DFT results

According to r²SCAN with HSE06 band edges, a Ba substitutional (BaC) in carbon (C) (space group Fd-3m, cubic) has a highest stable charge of 2 e and a lowest stable charge of -2 e. According to DD-RSH-CAM, a Na interstitial defect (Na_i) in gallium(III) nitride (GaN) (remark: a lower state may be missing; this method missed its lab check) has a highest stable charge of 1 e and a lowest stable charge of 0.00 e. At the DD-RSH-CAM level, a substitutional Mg impurity at the Hf site (MgHf) in HZO (HfZrO4) (space group P2_1, monoclinic) (chemically ordered alloy) (remark: the carriers may be the host's own; a charge may not be stable) shows a highest stable charge of 2 e. At the r²SCAN with HSE06 band edges level, a substitutional Na impurity at the Al site (NaAl) in zinc-blende aluminium phosphide (space group F-43m, cubic) shows a highest stable charge of 1 e and a lowest stable charge of -2 e. At the r²SCAN+rVV10 with HSE06 band edges level, interstitial Ag in zinc-blende InP (space group F-43m) (remark: a lower state may be missing) shows a highest stable charge of 1 e and a lowest stable charge of 0.00 e. At the DD-RSH-CAM level, an Ag interstitial defect (Ag_i) in tetragonal zirconium oxide (remark: a lower state may be missing; a further charge may be stable; this method missed its lab check) shows a highest stable charge of 4 e and a lowest stable charge of -1 e. According to DD-RSH-CAM, interstitial B in rutile MgF2 (space group P42/mnm) (remark: a lower state may be missing; this method missed its lab check) has a highest stable charge of 3 e and a lowest stable charge of -3 e. At the DD-RSH-CAM level, a substitutional Ta impurity at the Ga site (TaGa) in β-gallia (Wyckoff position 4i, 6-fold coordinated by O, average bond length 2.00 Å) (remark: a lower state may be missing; a further charge may be stable) shows a highest stable charge of 2 e and a lowest stable charge of 0.00 e. According to r²SCAN+rVV10 with HSE06 band edges, interstitial Li in α-SnO (space group P4/nmm) (remark: a lower state may be missing; this method missed its lab check) has a highest stable charge of 1 e and a lowest stable charge of 0.00 e. According to HSE06 hybrid DFT, Ru on Al's site in alpha-AlF3 (space group R-3c) (remark: a further charge may be stable) has a highest stable charge of 2 e and a lowest stable charge of -1 e. According to HSE06 hybrid DFT, a Cu substitutional (CuSi) in silicon (Si) (remark: this method missed its lab check) has a highest stable charge of 1 e. At the HSE06 hybrid DFT level, a substitutional Mg impurity at the Al site (MgAl) in aluminum arsenide (AlAs) (remark: a lower state may be missing; a further charge may be stable; not checked against measurements) shows a highest stable charge of 0.00 e and a lowest stable charge of -1 e. According to HSE06 hybrid DFT, a substitutional C impurity at the N site (CN) in alpha-silicon nitride (2a site, CN = 3 (Si), d_avg = 1.73 Å) (remark: not checked against measurements) has a highest stable charge of 1 e and a lowest stable charge of -1 e. At the r²SCAN+rVV10 with HSE06 band edges level, Ge on As's site in monoclinic As2Se3 (space group P21/c) (on the 4e site with 3 Se neighbours at a mean 2.42 Å) (remark: this method missed its lab check) shows a highest stable charge of 1 e and a lowest stable charge of -1 e. According to r²SCAN with HSE06 band edges, a Cu interstitial defect (Cu_i) in zinc(II) selenide (ZnSe) (remark: a lower state may be missing) has a highest stable charge of 1 e and a lowest stable charge of 0.00 e. According to DD-RSH-CAM, a substitutional Pt impurity at the Ta site (PtTa) in B-tantalum(V) oxide (remark: the carriers may be the host's own; a charge may not be stable; a further charge may be stable) has a highest stable charge of 3 e. At the r²SCAN with HSE06 band edges level, Fe on Ba's site in tetragonal BaTiO3 (space group P4mm) (remark: the perfect host is probably unstable at 0 K; this method missed its lab check) shows a highest stable charge of 2 e and a lowest stable charge of 0.00 e. At the DD-RSH-CAM level, a K interstitial defect (K_i) in ferroelectric orthorhombic hafnium dioxide (remark: the carriers may be the host's own; a lower state may be missing; a further charge may be stable; this method missed its lab check) shows a highest stable charge of 1 e and a lowest stable charge of 0.00 e. At the HSE06 hybrid DFT level, a Cu interstitial defect (Cu_i) in 2H-molybdenum(IV) sulfide (space group P6_3/mmc, hexagonal) (remark: a lower state may be missing; this method missed its lab check) shows a highest stable charge of 1 e and a lowest stable charge of 0.00 e. At the HSE06 hybrid DFT level, a substitutional Ni impurity at the Al site (NiAl) in YAG (yttrium aluminum garnet) (space group Ia-3d, cubic) (16a site, CN = 6 (O), d_avg = 1.92 Å) (remark: this method missed its lab check) shows a highest stable charge of 1 e and a lowest stable charge of -1 e. At the r²SCAN with HSE06 band edges level, a substitutional Si impurity at the In site (SiIn) in indium gallium zinc oxide (ZnInGaO4) (space group R3m, rhombohedral) (remark: a further charge may be stable; this method missed its lab check) shows a highest stable charge of 1 e and a lowest stable charge of 0.00 e. According to DD-RSH-CAM, a substitutional Sb impurity at the Te site (SbTe) in zinc telluride (ZnTe) (remark: a lower state may be missing; a charge may not be stable; a further charge may be stable; this method missed its lab check) has a highest stable charge of 1 e. At the r²SCAN+rVV10 with HSE06 band edges level, a substitutional Si impurity at the Se site (SiSe) in cristobalite-like germanium diselenide (space group I-42d, tetragonal) (remark: a further charge may be stable) shows a highest stable charge of 2 e and a lowest stable charge of -2 e. According to r²SCAN with HSE06 band edges, P on O's site in anatase TiO2 (space group I41/amd) (remark: a further charge may be stable; this method missed its lab check) has a highest stable charge of 7 e. At the HSE06 hybrid DFT level, Al-for-S substitution in a freestanding 1T-phase SnS2 monolayer (remark: a further charge may be stable) shows a highest stable charge of 0.00 e and a lowest stable charge of -1 e. According to DD-RSH-CAM, a substitutional Sn impurity at the In site (SnIn) in cubic indium sesquioxide (8a site, CN = 6 (O), d_avg = 2.18 Å) (remark: a further charge may be stable; this method missed its lab check) has a highest stable charge of 1 e and a lowest stable charge of 0.00 e. According to HSE06 hybrid DFT, W on B's site in cubic BAs (space group F-43m) has a highest stable charge of 1 e and a lowest stable charge of -1 e. According to DD-RSH-CAM, Sb on Ti's site in cubic SrTiO3 (space group Pm-3m) (remark: this method missed its lab check) has a highest stable charge of 1 e and a lowest stable charge of 0.00 e. At the DD-RSH-CAM level, B on Zn's site in Zn2SnO4 (space group P4122) (on the 4a site with 6 O neighbours at a mean 2.13 Å) (remark: a further charge may be stable; this method missed its lab check) shows a highest stable charge of 1 e and a lowest stable charge of 0.00 e. According to DD-RSH-CAM, a substitutional W impurity at the Li site (WLi) in rhombohedral LN (space group R3c, rhombohedral) has a highest stable charge of 5 e and a lowest stable charge of -1 e. According to dielectric-dependent range-separated hybrid r²SCAN, Sb-for-Sn substitution in a freestanding 1T-phase SnSe2 monolayer has a highest stable charge of 1 e and a lowest stable charge of -1 e. At the r²SCAN with HSE06 band edges level, a substitutional Fe impurity at the Si site (FeSi) in zinc-blende GeSi (space group F-43m, cubic) (remark: a further charge may be stable; this method missed its lab check) shows a highest stable charge of 0.00 e.